Crystal	Space group	Case	Theory	Remark	Result
triclinic intermetallic SrMg2Sn4	P-1	neutral magnesium vacancy (V_Mg), 28-atom cell	HISS	-	N(E) within ~0.4 eV of EF 0.294 states/eV per atom
cubic intermetallic PdAl2	Fm-3m	indium-for-aluminum substitution (In_Al), 1 in 32	r²SCAN+rVV10+SOC	doubtful	N(E) within ~0.4 eV of EF 0.329 states/eV per atom
Ti8CO4	P-4m2	H substituting for O (site 2 of 3), 1 in 8	GFN1-xTB (tight binding)	-	N(E) within ~0.4 eV of EF 2.274 states/eV per atom
PtRh2S4	I41/amd	-	AM05	-	N(E) within ~0.4 eV of EF 0.539 states/eV per atom
Ti5Si3	P63/mcm	Al substituting for Si, 1 in 18	DFT (LDA)	-	N(E) within ~0.4 eV of EF 0.726 states/eV per atom
hexagonal intermetallic Ti3Pt2NiAl3	P-62m	-	WC	-	N(E) within ~0.4 eV of EF 0.646 states/eV per atom
hexagonal intermetallic LaAg3Zn2	P63/mmc	-	DFT-PBEsol	-	N(E) within ~0.4 eV of EF 0.479 states/eV per atom; GH 21.12 GPa; E_Hill 58.23 GPa; c11 127.5 GPa; c12 85.35 GPa; c13 57.44 GPa
monoclinic Ta5WCN5	Pm	sulfur-for-nitrogen substitution (S_N) (site 1 of 5), 1 in 10	DFT-HSE06	-	N(E) within ~0.4 eV of EF 0.178 states/eV per atom
monoclinic copper bismuth oxide (Cu2Bi5O12)	C2/m	neutral oxygen vacancy (V_O) (next to 1 Bi and 2 Cu), 38-atom cell	DFT-r2SCAN	-	N(E) within ~0.4 eV of EF 0.156 states/eV per atom; spin polarization near the Fermi level -21.60 %; net magnetic moment of the simulation cell (spin only) 4 Bohr magnetons; largest on-site spin moment 0.979 Bohr magnetons
MgCu2V2O8	C2/m	Cl substituting for O (next to 2 Cu and 1 V), 1 in 16	DFT-PBEsol	not the ground state	N(E) within ~0.4 eV of EF 0.223 states/eV per atom; spin polarization near the Fermi level -23.36 %; net magnetic moment of the simulation cell (spin only) 2.893 Bohr magnetons; largest on-site spin moment 0.525 Bohr magnetons
tetragonal intermetallic RuCo2Cu	P4/mmm	-	r²SCAN+rVV10	-	N(E) within ~0.4 eV of EF 0.534 states/eV per atom; spin polarization near the Fermi level -21.86 %; largest on-site spin moment 2.130 Bohr magnetons
orthorhombic technetium tribromide	Pmmn	neutral technetium vacancy (V_Tc), 32-atom cell	DFT-r2SCAN	-	N(E) within ~0.4 eV of EF 0.949 states/eV per atom
rock-salt GaTe	Fm-3m	Al substituting for Ga, 1 in 27	DFT-r2SCAN	doubtful	N(E) within ~0.4 eV of EF 0.445 states/eV per atom
CaCo3V4O12	Im-3	neutral V vacancy, 40-atom cell	AM05	-	N(E) within ~0.4 eV of EF 0.636 states/eV per atom
Ru10Pd2Ga11Pb	P1	-	r²SCAN+SOC	-	N(E) within ~0.4 eV of EF 0.485 states/eV per atom
trigonal tungsten titanium molybdenum telluride (W2TiMoTe8)	P3m1	niobium-for-tungsten substitution (Nb_W) (site 1 of 2), 1 in 6	BEEF-vdW	-	N(E) within ~0.4 eV of EF 0.387 states/eV per atom
orthorhombic rhodium platinum zinc oxide (RhPt2ZnO6)	Cmmm	selenium-for-oxygen substitution (Se_O) (4-fold site), 1 in 18	DFT-r2SCAN	-	N(E) within ~0.4 eV of EF 0.228 states/eV per atom; spin polarization near the Fermi level -3.89 %; net magnetic moment of the simulation cell (spin only) 0.634 Bohr magnetons; largest on-site spin moment 0.661 Bohr magnetons
D019 Ti3Sn	P63/mmc	silver-for-tin substitution (Ag_Sn), 16.7% Ag	DFT-HSE06	doubtful: the average over energy may be far from the value at the Fermi level itself, and can even change the other way	N(E) within ~0.4 eV of EF 0.654 states/eV per atom
hexagonal Rh6B2Sn3Bi2	P-62m	neutral bismuth vacancy (V_Bi), 26-atom cell	BEEF-vdW	-	N(E) within ~0.4 eV of EF 0.401 states/eV per atom
orthorhombic intermetallic V5Mn6Al	Immm	-	DFT-r2SCAN	doubtful	N(E) within ~0.4 eV of EF 0.469 states/eV per atom; spin polarization near the Fermi level 19.27 %; largest on-site spin moment 2.814 Bohr magnetons
Ti8C3N4	C2/m	neutral N vacancy (site 2 of 3), 30-atom cell	optB88-vdW	-	N(E) within ~0.4 eV of EF 0.506 states/eV per atom
trigonal niobium tungsten molybdenum sulfide (NbWMoS6)	P3m1	tantalum-for-niobium substitution (Ta_Nb), 1 in 4	r²SCAN+D3(BJ)-ATM	doubtful: the cells may differ in a second way, such as a distortion that only some of them made, so their differences needn't come from the stated change	N(E) within ~0.4 eV of EF 0.236 states/eV per atom
hexagonal hafnium selenide (HfSe)	P63/mmc	-	DFT-r2SCAN	-	N(E) within ~0.4 eV of EF 0.330 states/eV per atom
AuCuSn2	P1	neutral Sn-on-Cu antisite (site 1 of 3), 24-atom cell	WC	-	N(E) within ~0.4 eV of EF 0.378 states/eV per atom